Simulation summary

formation of OsO$_{3}$(OH)F from OsO$_{4}$ and HF via gas-phase addition by transition-state theory with Eckart tunneling on r2SCAN-D4//ωB97X-D3(BJ) (remark: not checked against measurements; may be far slower at low pressure) => log10 of the bimolecular rate constant in cm³/(molecule·s) at 100 °C (high-pressure limit) -22.3, log10 of the bimolecular rate constant in cm³/(molecule·s) at 200 °C (high-pressure limit) -20.2, log10 of the bimolecular rate constant in cm³/(molecule·s) at 300 °C (high-pressure limit) -18.9, log10 of the bimolecular rate constant in cm³/(molecule·s) at 400 °C (high-pressure limit) -17.9
formation of PtHI(PF$_{3}$)$_{3}$ from Pt(PF$_{3}$)$_{3}$ and HI by gas-phase oxidative addition by transition-state theory with Eckart tunneling on PBE0-D3(BJ)//ωB97X-D3(BJ) (remark: the same calculation in ωB97M-V missed its lab check on rates; a lower saddle may exist; part of the path wasn't followed, so the barrier may be higher; overstated, as the saddle lies below the reactants; may be far slower at low pressure) => log10 of the bimolecular rate constant in cm³/(molecule·s) at 100 °C (high-pressure limit) -10.8, log10 of the bimolecular rate constant in cm³/(molecule·s) at 200 °C (high-pressure limit) -11.3, log10 of the bimolecular rate constant in cm³/(molecule·s) at 300 °C (high-pressure limit) -11.6, log10 of the bimolecular rate constant in cm³/(molecule·s) at 400 °C (high-pressure limit) -11.8
gas-phase ligand exchange Ru(CH3)Cp(CO)2 + Al(CH3)3 → Ru(CH3)2(CO)2 + Al(CH3)2Cp by transition-state theory with Eckart tunneling on ωB97M-V//ωB97X-D3(BJ) (remark: not checked against measurements; in ωB97M-V at 300 °C it's limited by the products' separation, so only an upper bound) => log10 of the bimolecular rate constant in cm³/(molecule·s) at 100 °C (high-pressure limit) -37.4, log10 of the bimolecular rate constant in cm³/(molecule·s) at 200 °C (high-pressure limit) -31.1, log10 of the bimolecular rate constant in cm³/(molecule·s) at 300 °C (high-pressure limit) -27.0, log10 of the bimolecular rate constant in cm³/(molecule·s) at 400 °C (high-pressure limit) -24.4
reaction of ZrCl$_{4}$ with Si$_{2}$Cl$_{6}$ to form Zr(SiCl$_{3}$)Cl$_{3}$ and SiCl$_{4}$ in the gas phase by transition-state theory with Eckart tunneling on r2SCAN-D4//ωB97X-D3(BJ) (remark: not checked against measurements) => log10 of the bimolecular rate constant in cm³/(molecule·s) at 100 °C (high-pressure limit) -41.7, log10 of the bimolecular rate constant in cm³/(molecule·s) at 200 °C (high-pressure limit) -36.1, log10 of the bimolecular rate constant in cm³/(molecule·s) at 300 °C (high-pressure limit) -32.4, log10 of the bimolecular rate constant in cm³/(molecule·s) at 400 °C (high-pressure limit) -29.8
gas-phase ligand exchange Ti(N(CH3)2)2Cl2 + Al(CH3)3 → Ti(N(CH3)2)(CH3)Cl2 + Al(N(CH3)2)(CH3)2 by transition-state theory with Eckart tunneling on PBE0-D3(BJ)//ωB97X-D3(BJ) (remark: not checked against measurements; overstated, as the saddle lies below the reactants) => log10 of the bimolecular rate constant in cm³/(molecule·s) at 100 °C (high-pressure limit) -17.6, log10 of the bimolecular rate constant in cm³/(molecule·s) at 200 °C (high-pressure limit) -17.2, log10 of the bimolecular rate constant in cm³/(molecule·s) at 300 °C (high-pressure limit) -16.9, log10 of the bimolecular rate constant in cm³/(molecule·s) at 400 °C (high-pressure limit) -16.6
the gas-phase silylation Ni(Me-amd)2 + SiH4 → Ni(Me-amd)(SiH3) + HMe-amd, HMe-amd: N,N'-dimethylacetamidine, Me-amd: N,N'-dimethylacetamidinate by transition-state theory with Eckart tunneling on PBE0-D3(BJ)//ωB97X-D3(BJ) (remark: not checked against measurements; needs a change of spin, so may be far slower) => base-10 logarithm of the bimolecular rate constant in cm³ molecule⁻¹ s⁻¹ for the triplet path at 100 °C in the high-pressure limit -21.1, base-10 logarithm of the bimolecular rate constant in cm³ molecule⁻¹ s⁻¹ for the triplet path at 200 °C in the high-pressure limit -19.1, base-10 logarithm of the bimolecular rate constant in cm³ molecule⁻¹ s⁻¹ for the triplet path at 300 °C in the high-pressure limit -17.8, base-10 logarithm of the bimolecular rate constant in cm³ molecule⁻¹ s⁻¹ for the triplet path at 400 °C in the high-pressure limit -16.8
gas-phase ligand exchange Mo(CH2CHCH2)Cp(CO)2 + SiH3N(CH3)2 → Mo(N(CH3)2)Cp(CO)2 + SiH3CH2CHCH2 by transition-state theory with Eckart tunneling on PBE0-D3(BJ)//ωB97X-D3(BJ) (remark: not checked against measurements; a lower saddle may exist) => log10 of the bimolecular rate constant in cm³/(molecule·s) at 100 °C (high-pressure limit) -44.3, log10 of the bimolecular rate constant in cm³/(molecule·s) at 200 °C (high-pressure limit) -38.5, log10 of the bimolecular rate constant in cm³/(molecule·s) at 300 °C (high-pressure limit) -34.7, log10 of the bimolecular rate constant in cm³/(molecule·s) at 400 °C (high-pressure limit) -32.0
gas-phase reaction of CpMo(CO)2(allyl) with SiH(CH$_{3}$)$_{3}$ to give CpMo(CO)2H and Si(CH$_{2}$CHCH$_{2}$)(CH$_{3}$)$_{3}$ by transition-state theory with Eckart tunneling on ωB97M-V//ωB97X-D3(BJ) (remark: not checked against measurements) => log10 of the bimolecular rate constant in cm³/(molecule·s) at 100 °C (high-pressure limit) -39.5, log10 of the bimolecular rate constant in cm³/(molecule·s) at 200 °C (high-pressure limit) -34.5, log10 of the bimolecular rate constant in cm³/(molecule·s) at 300 °C (high-pressure limit) -31.2, log10 of the bimolecular rate constant in cm³/(molecule·s) at 400 °C (high-pressure limit) -28.8
the gas-phase protolysis SiHCl3 + (CH3)3CNH2 → SiHCl2NHC(CH3)3 + HCl by transition-state theory with Eckart tunneling on r2SCAN-D4//ωB97X-D3(BJ) (remark: the same calculation in ωB97M-V missed its lab check on rates) => log10 of the bimolecular rate constant in cm³/(molecule·s) at 100 °C (high-pressure limit) -19.2, log10 of the bimolecular rate constant in cm³/(molecule·s) at 200 °C (high-pressure limit) -18.5, log10 of the bimolecular rate constant in cm³/(molecule·s) at 300 °C (high-pressure limit) -18.0, log10 of the bimolecular rate constant in cm³/(molecule·s) at 400 °C (high-pressure limit) -17.6
ligand-exchange pathway from Ga(C$_{2}$H$_{5}$)$_{3}$ + SiCl(CH$_{3}$)$_{3}$ to Ga(C$_{2}$H$_{5}$)$_{2}$Cl + Si(CH$_{2}$CH$_{3}$)(CH$_{3}$)$_{3}$ in the gas phase by transition-state theory with Eckart tunneling on ωB97M-V//ωB97X-D3(BJ) (remark: not checked against measurements) => log10 of the bimolecular rate constant in cm³/(molecule·s) at 100 °C (high-pressure limit) -32.0, log10 of the bimolecular rate constant in cm³/(molecule·s) at 200 °C (high-pressure limit) -28.7, log10 of the bimolecular rate constant in cm³/(molecule·s) at 300 °C (high-pressure limit) -26.5, log10 of the bimolecular rate constant in cm³/(molecule·s) at 400 °C (high-pressure limit) -24.9
ligand-exchange pathway from MoH(O)$_{2}$Br + SiH$_{4}$ to MoH$_{2}$(O)$_{2}$ + SiH$_{3}$Br in the gas phase by transition-state theory with Eckart tunneling on PW6B95-D3(BJ)//ωB97X-D3(BJ) (remark: not checked against measurements) => log10 of the bimolecular rate constant in cm³/(molecule·s) at 100 °C (high-pressure limit) -24.9, log10 of the bimolecular rate constant in cm³/(molecule·s) at 200 °C (high-pressure limit) -22.4, log10 of the bimolecular rate constant in cm³/(molecule·s) at 300 °C (high-pressure limit) -20.8, log10 of the bimolecular rate constant in cm³/(molecule·s) at 400 °C (high-pressure limit) -19.7
gas-phase protolysis Pt(CH3)2CpI + HI → Pt(CH3)CpI2 + CH4 by transition-state theory with Eckart tunneling on PW6B95-D3(BJ)//ωB97X-D3(BJ) (remark: the same calculation in ωB97M-V missed its lab check on rates) => log10 of the bimolecular rate constant in cm³/(molecule·s) at 100 °C (high-pressure limit) -28.4, log10 of the bimolecular rate constant in cm³/(molecule·s) at 200 °C (high-pressure limit) -25.4, log10 of the bimolecular rate constant in cm³/(molecule·s) at 300 °C (high-pressure limit) -23.3, log10 of the bimolecular rate constant in cm³/(molecule·s) at 400 °C (high-pressure limit) -21.9
the gas-phase protolysis SiHCl3 + PH3 → PH2SiCl3 + H2 by transition-state theory with Eckart tunneling on PW6B95-D3(BJ)//ωB97X-D3(BJ) (remark: the same calculation in ωB97M-V missed its lab check on rates) => log10 of the bimolecular rate constant in cm³/(molecule·s) at 100 °C (high-pressure limit) -44.0, log10 of the bimolecular rate constant in cm³/(molecule·s) at 200 °C (high-pressure limit) -37.8, log10 of the bimolecular rate constant in cm³/(molecule·s) at 300 °C (high-pressure limit) -33.6, log10 of the bimolecular rate constant in cm³/(molecule·s) at 400 °C (high-pressure limit) -30.6
gas-phase reaction Ru(cyclo[CHCHCHCHN])(EtCp) + SiH(OSiH3)3 → RuH(cyclo[CHCHCHCHN]) + Si(OSiH3)3(cyclo[C(CH2CH3)CHCHCHCH]), second reactant: a molecular model of a hydride; surface modeled: silica by transition-state theory with Eckart tunneling on ωB97M-V//ωB97X-D3(BJ) (remark: not checked against measurements; in ωB97M-V at 300 °C it's limited by the products' separation, so only an upper bound) => log10 of the bimolecular rate constant in cm³/(molecule·s) at 100 °C (high-pressure limit) -55.3, log10 of the bimolecular rate constant in cm³/(molecule·s) at 200 °C (high-pressure limit) -45.4, log10 of the bimolecular rate constant in cm³/(molecule·s) at 300 °C (high-pressure limit) -39.0, log10 of the bimolecular rate constant in cm³/(molecule·s) at 400 °C (high-pressure limit) -34.6
gas-phase oxidative addition of SiHCl₃ to PtCl₂(CO) to form PtH(SiCl₃)Cl₂(CO) by transition-state theory with Eckart tunneling on PW6B95-D3(BJ)//ωB97X-D3(BJ) (remark: the same calculation in ωB97M-V missed its lab check on rates; overstated, as the saddle lies below the reactants; may be far slower at low pressure; another path may be far faster) => log10 of the bimolecular rate constant in cm³/(molecule·s) at 100 °C (high-pressure limit) -11.4, log10 of the bimolecular rate constant in cm³/(molecule·s) at 200 °C (high-pressure limit) -12.3, log10 of the bimolecular rate constant in cm³/(molecule·s) at 300 °C (high-pressure limit) -12.9, log10 of the bimolecular rate constant in cm³/(molecule·s) at 400 °C (high-pressure limit) -13.3
ligand-exchange pathway from Ti(CH$_{3}$)Cl$_{3}$ + SiH(CH$_{3}$)$_{3}$ to TiHCl$_{3}$ + Si(CH$_{3}$)$_{4}$ in the gas phase by transition-state theory with Eckart tunneling on PBE0-D3(BJ)//ωB97X-D3(BJ) (remark: not checked against measurements) => log10 of the bimolecular rate constant in cm³/(molecule·s) at 100 °C (high-pressure limit) -31.0, log10 of the bimolecular rate constant in cm³/(molecule·s) at 200 °C (high-pressure limit) -27.8, log10 of the bimolecular rate constant in cm³/(molecule·s) at 300 °C (high-pressure limit) -25.7, log10 of the bimolecular rate constant in cm³/(molecule·s) at 400 °C (high-pressure limit) -24.2
gas-phase protolysis NiCp2 + CH3CH2OH → Ni(CH3CH2O)Cp + CpH by transition-state theory with Eckart tunneling on PBE0-D3(BJ)//ωB97X-D3(BJ) (remark: the same calculation in ωB97M-V missed its lab check on rates) => log10 of the bimolecular rate constant in cm³/(molecule·s) at 100 °C (high-pressure limit) -26.0, log10 of the bimolecular rate constant in cm³/(molecule·s) at 200 °C (high-pressure limit) -23.5, log10 of the bimolecular rate constant in cm³/(molecule·s) at 300 °C (high-pressure limit) -21.9, log10 of the bimolecular rate constant in cm³/(molecule·s) at 400 °C (high-pressure limit) -20.7
gas-phase reaction Zr(OH)$_{2}$Cl$_{2}$ + H$_{2}$O → Zr(OH)$_{3}$Cl + HCl by transition-state theory with Eckart tunneling on r2SCAN-D4//ωB97X-D3(BJ) (remark: the same calculation in ωB97M-V missed its lab check on rates) => log10 of the bimolecular rate constant in cm³/(molecule·s) at 100 °C (high-pressure limit) -15.3, log10 of the bimolecular rate constant in cm³/(molecule·s) at 200 °C (high-pressure limit) -14.8, log10 of the bimolecular rate constant in cm³/(molecule·s) at 300 °C (high-pressure limit) -14.5, log10 of the bimolecular rate constant in cm³/(molecule·s) at 400 °C (high-pressure limit) -14.2
gas-phase reaction MoH2Cp2 + Si(NH2)(OSiH3)3 → MoH2(NH2)Cp + Si(OSiH3)3(cyclo[CHCHCHCHCH]), second reactant: a molecular model of an amino group on oxide; surface modeled: silicon oxynitride by transition-state theory with Eckart tunneling on PBE0-D3(BJ)//ωB97X-D3(BJ) (remark: not checked against measurements; another of the model's groups binds in the highest saddle, which may lie too low; part of the path wasn't followed, so the barrier may be higher) => log10 of the bimolecular rate constant in cm³/(molecule·s) at 100 °C (high-pressure limit) -50.0, log10 of the bimolecular rate constant in cm³/(molecule·s) at 200 °C (high-pressure limit) -43.3, log10 of the bimolecular rate constant in cm³/(molecule·s) at 300 °C (high-pressure limit) -38.8, log10 of the bimolecular rate constant in cm³/(molecule·s) at 400 °C (high-pressure limit) -35.7
gas-phase ligand exchange TaH3Cp2 + Zn(C2H5)2 → TaH2(C2H5)Cp2 + ZnH(C2H5) by transition-state theory with Eckart tunneling on ωB97M-V//ωB97X-D3(BJ) (remark: not checked against measurements; part of the path wasn't followed, so the barrier may be higher) => log10 of the bimolecular rate constant in cm³/(molecule·s) at 100 °C (high-pressure limit) -29.0, log10 of the bimolecular rate constant in cm³/(molecule·s) at 200 °C (high-pressure limit) -26.3, log10 of the bimolecular rate constant in cm³/(molecule·s) at 300 °C (high-pressure limit) -24.5, log10 of the bimolecular rate constant in cm³/(molecule·s) at 400 °C (high-pressure limit) -23.3
ligand-exchange pathway from GaH$_{2}$F + SiH$_{4}$ to GaH$_{3}$ + SiH$_{3}$F in the gas phase by transition-state theory with Eckart tunneling on ωB97M-V//ωB97X-D3(BJ) (remark: not checked against measurements) => log10 of the bimolecular rate constant in cm³/(molecule·s) at 100 °C (high-pressure limit) -16.4, log10 of the bimolecular rate constant in cm³/(molecule·s) at 200 °C (high-pressure limit) -15.6, log10 of the bimolecular rate constant in cm³/(molecule·s) at 300 °C (high-pressure limit) -15.0, log10 of the bimolecular rate constant in cm³/(molecule·s) at 400 °C (high-pressure limit) -14.6
ligand-exchange pathway from InHF$_{2}$ + SiH$_{4}$ to InH$_{2}$F + SiH$_{3}$F in the gas phase by transition-state theory with Eckart tunneling on CCSD(T)//ωB97X-D3(BJ) (remark: not checked against measurements; overstated, as the saddle lies below the reactants; its basis overbinds saddles with such heavy atoms, so the barrier is probably too low) => log10 of the bimolecular rate constant in cm³/(molecule·s) at 100 °C (high-pressure limit) -13.8, log10 of the bimolecular rate constant in cm³/(molecule·s) at 200 °C (high-pressure limit) -13.6, log10 of the bimolecular rate constant in cm³/(molecule·s) at 300 °C (high-pressure limit) -13.5, log10 of the bimolecular rate constant in cm³/(molecule·s) at 400 °C (high-pressure limit) -13.3
gas-phase silylation Pt(acac)2 + SiH$_{2}$Cl$_{2}$ → Pt(SiHCl$_{2}$)(acac) + Hacac, Hacac: acetylacetone (enol), acac: acetylacetonate by transition-state theory with Eckart tunneling on ωB97M-V//ωB97X-D3(BJ) (remark: not checked against measurements) => log10 of the bimolecular rate constant in cm³/(molecule·s) at 100 °C (high-pressure limit) -28.6, log10 of the bimolecular rate constant in cm³/(molecule·s) at 200 °C (high-pressure limit) -25.5, log10 of the bimolecular rate constant in cm³/(molecule·s) at 300 °C (high-pressure limit) -23.5, log10 of the bimolecular rate constant in cm³/(molecule·s) at 400 °C (high-pressure limit) -22.1
gas-phase oxidative addition of N₂H₄ to RhCl₃ to form Rh(NH₂)₂Cl₃ by transition-state theory with Eckart tunneling on PW6B95-D3(BJ)//ωB97X-D3(BJ) (remark: the same calculation in ωB97M-V missed its lab check on rates; a ground state's spin is unsure; spin-contaminated; may be far slower at low pressure; the pair may be trapped as a complex) => log10 of the bimolecular rate constant in cm³/(molecule·s) at 100 °C (high-pressure limit) -15.3, log10 of the bimolecular rate constant in cm³/(molecule·s) at 200 °C (high-pressure limit) -15.1, log10 of the bimolecular rate constant in cm³/(molecule·s) at 300 °C (high-pressure limit) -14.9, log10 of the bimolecular rate constant in cm³/(molecule·s) at 400 °C (high-pressure limit) -14.7
gas-phase reaction InCl$_{3}$ + HBr → InBrCl$_{2}$ + HCl by transition-state theory with Eckart tunneling on PW6B95-D3(BJ)//ωB97X-D3(BJ) (remark: the same calculation in ωB97M-V missed its lab check on rates; overstated, as the saddle lies below the reactants) => log10 of the bimolecular rate constant in cm³/(molecule·s) at 100 °C (high-pressure limit) -11.0, log10 of the bimolecular rate constant in cm³/(molecule·s) at 200 °C (high-pressure limit) -11.4, log10 of the bimolecular rate constant in cm³/(molecule·s) at 300 °C (high-pressure limit) -11.6, log10 of the bimolecular rate constant in cm³/(molecule·s) at 400 °C (high-pressure limit) -11.8
reaction of InF$_{3}$ with Si$_{2}$Cl$_{6}$ to form In(SiCl$_{3}$)F$_{2}$ and SiCl$_{3}$F in the gas phase by transition-state theory with Eckart tunneling on ωB97M-V//ωB97X-D3(BJ) (remark: not checked against measurements) => log10 of the bimolecular rate constant in cm³/(molecule·s) at 100 °C (high-pressure limit) -15.3, log10 of the bimolecular rate constant in cm³/(molecule·s) at 200 °C (high-pressure limit) -15.2, log10 of the bimolecular rate constant in cm³/(molecule·s) at 300 °C (high-pressure limit) -15.1, log10 of the bimolecular rate constant in cm³/(molecule·s) at 400 °C (high-pressure limit) -15.0
ligand-exchange pathway from SiF$_{4}$ + AlI$_{3}$ to SiF$_{3}$I + AlFI$_{2}$ in the gas phase by transition-state theory with Eckart tunneling on PBE0-D3(BJ)//ωB97X-D3(BJ) (remark: not checked against measurements) => log10 of the bimolecular rate constant in cm³/(molecule·s) at 100 °C (high-pressure limit) -20.4, log10 of the bimolecular rate constant in cm³/(molecule·s) at 200 °C (high-pressure limit) -19.1, log10 of the bimolecular rate constant in cm³/(molecule·s) at 300 °C (high-pressure limit) -18.3, log10 of the bimolecular rate constant in cm³/(molecule·s) at 400 °C (high-pressure limit) -17.7
gas-phase reaction IrF$_{5}$I + HI → IrF$_{4}$I$_{2}$ + HF by transition-state theory with Eckart tunneling on ωB97M-V//ωB97X-D3(BJ) (remark: this method missed its lab check on rates; overstated, as the saddle lies below the reactants; another path may be far faster; strong spin-orbit coupling is left out) => log10 of the bimolecular rate constant in cm³/(molecule·s) at 100 °C (high-pressure limit) -11.8, log10 of the bimolecular rate constant in cm³/(molecule·s) at 200 °C (high-pressure limit) -12.0, log10 of the bimolecular rate constant in cm³/(molecule·s) at 300 °C (high-pressure limit) -12.1, log10 of the bimolecular rate constant in cm³/(molecule·s) at 400 °C (high-pressure limit) -12.1
ligand-exchange pathway from WH$_{3}$F$_{3}$ + SiH$_{4}$ to WH$_{4}$F$_{2}$ + SiH$_{3}$F in the gas phase by transition-state theory with Eckart tunneling on PW6B95-D3(BJ)//ωB97X-D3(BJ) (remark: not checked against measurements) => log10 of the bimolecular rate constant in cm³/(molecule·s) at 100 °C (high-pressure limit) -19.1, log10 of the bimolecular rate constant in cm³/(molecule·s) at 200 °C (high-pressure limit) -18.0, log10 of the bimolecular rate constant in cm³/(molecule·s) at 300 °C (high-pressure limit) -17.2, log10 of the bimolecular rate constant in cm³/(molecule·s) at 400 °C (high-pressure limit) -16.6
the gas-phase protolysis WO2ClF + HF → WO2F2 + HCl by transition-state theory with Eckart tunneling on PBE0-D3(BJ)//ωB97X-D3(BJ) (remark: the same calculation in ωB97M-V missed its lab check on rates) => log10 of the bimolecular rate constant in cm³/(molecule·s) at 100 °C (high-pressure limit) -18.0, log10 of the bimolecular rate constant in cm³/(molecule·s) at 200 °C (high-pressure limit) -17.1, log10 of the bimolecular rate constant in cm³/(molecule·s) at 300 °C (high-pressure limit) -16.4, log10 of the bimolecular rate constant in cm³/(molecule·s) at 400 °C (high-pressure limit) -16.0
gas-phase ligand exchange Cu(acac)2 + SiH(CH3)3 → CuH(acac) + Si(CH3)3(OC(CH3)(CHC(CH3)(O))), acac: acetylacetonate by transition-state theory with Eckart tunneling on PW6B95-D3(BJ)//ωB97X-D3(BJ) (remark: not checked against measurements) => log10 of the bimolecular rate constant in cm³/(molecule·s) at 100 °C (high-pressure limit) -27.8, log10 of the bimolecular rate constant in cm³/(molecule·s) at 200 °C (high-pressure limit) -25.2, log10 of the bimolecular rate constant in cm³/(molecule·s) at 300 °C (high-pressure limit) -23.5, log10 of the bimolecular rate constant in cm³/(molecule·s) at 400 °C (high-pressure limit) -22.2
gas-phase protolysis Ti(N(CH3)2)3Cp + HI → Ti(N(CH3)2)3I + CpH by transition-state theory with Eckart tunneling on PBE0-D3(BJ)//ωB97X-D3(BJ) (remark: the same calculation in ωB97M-V missed its lab check on rates; a far lower saddle may exist) => log10 of the bimolecular rate constant in cm³/(molecule·s) at 100 °C (high-pressure limit) -25.9, log10 of the bimolecular rate constant in cm³/(molecule·s) at 200 °C (high-pressure limit) -23.4, log10 of the bimolecular rate constant in cm³/(molecule·s) at 300 °C (high-pressure limit) -21.8, log10 of the bimolecular rate constant in cm³/(molecule·s) at 400 °C (high-pressure limit) -20.6